First-principles data

According to r²SCAN, HfTaMoPb (C2/m) has a ΔEf of -0.09 eV per atom.
According to r²SCAN, Ba3KGeSe3 (I-43m, cubic) has a ΔEf of -1.78 eV per atom.
At the r²SCAN level, AlCoFeTh (Pmma, orthorhombic) shows a ΔEf of -0.27 eV per atom.
At the r²SCAN level, SnNiLaH2 (P6_3/mmc, hexagonal) shows a ΔEf of -0.64 eV per atom.
At the r²SCAN level, CuTa26C27 (Fm-3m, cubic) (non-spin-polarized) shows a ΔEf of -0.62 eV per atom.
According to r2SCAN+rVV10, germanium monosulfide (GeS) (P2_1/m, monoclinic) has a ΔEf of -0.26 eV per atom. In experiments on GeS (Pnma), the formation enthalpy is -69 kJ/mol (298 K).
According to r²SCAN, YGe6Te2 (R-3m, rhombohedral) has a ΔEf of -0.40 eV per atom.
At the r²SCAN level, RhCo3 (C2/m, monoclinic) (non-spin-polarized) shows a ΔEf of 0.47 eV per atom.
According to r²SCAN, Ga5CrB6O18 (P-1, triclinic) has a ΔEf of -2.37 eV per atom.
At the r²SCAN level, TaHf3Si4As4 (P4mm, tetragonal) shows a ΔEf of -0.70 eV per atom.
At the r2SCAN+rVV10 level, SnLa4O4Cl2 (I4/mmm, tetragonal) shows a ΔEf of -3.22 eV per atom.
At the r2SCAN+rVV10 level, hcp magnesium shows a ΔEf of 0.00 eV per atom.
At the r2SCAN+rVV10 level, Ga6InCu4Ni4Nb (P-43m, cubic) shows a ΔEf of -0.15 eV per atom.
At the r²SCAN level, Os10Ta3Zr2Sc5 (C2/m, monoclinic) shows a ΔEf of -0.60 eV per atom.
According to HSEsol, Cd4In2Te7 (C2) has a ΔEf of -0.45 eV per atom.
According to r²SCAN, AlOsRu6Ti6 (R-3, rhombohedral) has a ΔEf of -0.84 eV per atom.
At the r²SCAN level, Nb4Ga2In3Li3O8 (P-3, trigonal) shows a ΔEf of -1.96 eV per atom.
According to r²SCAN, Nb4Zr2Sc4GeC8 (R-3m, rhombohedral) has a ΔEf of -0.79 eV per atom.
According to r²SCAN, Cr6Cu3KO12 (P-62m, hexagonal) has a ΔEf of -1.97 eV per atom.
At the r²SCAN level, TiThLaRbO6 (P4/nmm, tetragonal) shows a ΔEf of -3.49 eV per atom.
According to r²SCAN, FeSi-type ruthenium monosilicide has a ΔEf of -0.66 eV per atom. In experiments on RuSi (phase not stated), the formation enthalpy is -84.5 kJ/mol, or -0.438 eV/atom (298 K).
At the r2SCAN+rVV10 level, PdMg2GeO6 (R3, rhombohedral) shows a ΔEf of -1.98 eV per atom.
At the r²SCAN level, magnesium aluminate spinel shows a ΔEf of -3.27 eV per atom. In experiments on it, the formation enthalpy is -2288 kJ/mol (spinel, 298 K).
At the HSE level, HfSr2O4 (Pbca, orthorhombic) shows a ΔEf of -3.25 eV per atom.